Calculated properties

r²SCAN+rVV10 predicts that the lanthanum scandium zirconium antimonide La2ScZrSb4 (P2/m, No. 10) has a resistivity times mean free path along worst axis of 31.0 ×10⁻¹⁶ Ω m².

DFT (r2SCAN) predicts that BaCa2Ga4 (Immm) has a resistivity times mean free path along worst axis of 34.2 ×10⁻¹⁶ Ω m².

DFT (r2SCAN) predicts that Ti6IrSn2 intermetallic (P-62m, No. 189) has a resistivity times mean free path along worst axis of 87.6 ×10⁻¹⁶ Ω m².

DFT (r2SCAN) predicts that Hf2TiNi3PdAs4 (Pm) has a resistivity times mean free path along worst axis of 341 ×10⁻¹⁶ Ω m².

DFT (r2SCAN) gives Pd8SiAs2 (C2/m, No. 12) a resistivity times mean free path along worst axis of 22.2 ×10⁻¹⁶ Ω m².

DFT (r2SCAN) gives NiRh4CuAl2 intermetallic (P4/mmm, No. 123) a resistivity times mean free path along worst axis of 13.6 ×10⁻¹⁶ Ω m² and a spin polarisation of current of 43 %.

DFT (r2SCAN) gives Cu6AuGa2 (Immm) a resistivity times mean free path along worst axis of 12.5 ×10⁻¹⁶ Ω m².

r²SCAN+rVV10 gives Sn5Te7 (C2/m) a resistivity times mean free path along worst axis of 140 ×10⁻¹⁶ Ω m².

DFT (r2SCAN) gives MgRuAl intermetallic (I4mm, No. 107) a resistivity times mean free path along worst axis of 15.6 ×10⁻¹⁶ Ω m².

r²SCAN+rVV10 predicts that Ca6SiBi2 (P-62m, No. 189) has a resistivity times mean free path along worst axis of 52.1 ×10⁻¹⁶ Ω m² and a spin polarisation of current of 100 %.

r²SCAN+rVV10 gives neodymium antimonide (P4/mmm, No. 123) a resistivity times mean free path along worst axis of 47.1 ×10⁻¹⁶ Ω m².

DFT (r2SCAN) gives the barium copper bismuth antimonide Ba2Cu4BiSb3 (P-4m2, No. 115) a resistivity times mean free path along worst axis of 62.3 ×10⁻¹⁶ Ω m².

DFT (r2SCAN) predicts that Ca2LaZn9 intermetallic (R-3m, No. 166) has a resistivity times mean free path along worst axis of 20.3 ×10⁻¹⁶ Ω m².

DFT (r2SCAN) gives Sc4CuZn intermetallic (P4/mmm, No. 123) a resistivity times mean free path along worst axis of 24.0 ×10⁻¹⁶ Ω m² and a spin polarisation of current of -20 %.

DFT (r2SCAN) gives SrMg3Pt intermetallic (P21/m, No. 11) a resistivity times mean free path along worst axis of 24.1 ×10⁻¹⁶ Ω m².

DFT (r2SCAN) predicts that the lithium silver chloride LiAg4Cl7 (Cm, No. 8) has a resistivity times mean free path along worst axis of 771 ×10⁻¹⁶ Ω m² and a spin polarisation of current of -22 %.

DFT (r2SCAN) gives La3AuGa3 intermetallic (C2/m, No. 12) a resistivity times mean free path along worst axis of 62.5 ×10⁻¹⁶ Ω m².

DFT (r2SCAN) predicts that Rh4Zn2GaSn intermetallic (P4/mmm, No. 123) has a resistivity times mean free path along worst axis of 22.3 ×10⁻¹⁶ Ω m².

DFT (r2SCAN) gives Pd5Cu6Zn intermetallic (Immm, No. 71) a resistivity times mean free path along worst axis of 13.6 ×10⁻¹⁶ Ω m².

DFT (r2SCAN) predicts that NbZn5 (Cmmm) has a resistivity times mean free path along worst axis of 21.9 ×10⁻¹⁶ Ω m².

DFT (r2SCAN) gives CaRh2B2 (I4/mmm) a resistivity times mean free path along worst axis of 91.7 ×10⁻¹⁶ Ω m².

DFT (r2SCAN) predicts that Y4PdAu3 intermetallic (Pmm2, No. 25) has a resistivity times mean free path along worst axis of 28.6 ×10⁻¹⁶ Ω m².

r²SCAN+rVV10 gives HfCuBi intermetallic (I4/mmm, No. 139) a resistivity times mean free path along worst axis of 238 ×10⁻¹⁶ Ω m².

DFT (r2SCAN) predicts that La4NiIr3 intermetallic (Pmm2, No. 25) has a resistivity times mean free path along worst axis of 24.5 ×10⁻¹⁶ Ω m².